Computed values

crystal & symmetry & functional & magnetic moment per atom [μB per atom] \\
\hline
K2AgNiF6 & Fm-3m & r2SCAN & 0.10 \\
CoCl2 & P42/nmc & r2SCAN+U+rVV10 & 0.00 \\